First-principles data

According to PBE+D3(BJ), a freestanding sheet of YScCl6 (R3) (1L nanosheet) has an electron affinity of 4.08 eV. According to vdW-DF-cx, an iron diboride(100) slab (Pnma) (film thickness 4.8 Å) has an electron affinity of 5.39 eV.